Computed values

| Formula | Symmetry | Case | Functional | Total magnetic moment per atom [μ_B/atom] |
|---|---|---|---|---|
| VNiSi | F-43m | (110) surface, 3.8 Å film | PBEsol | 0.3 |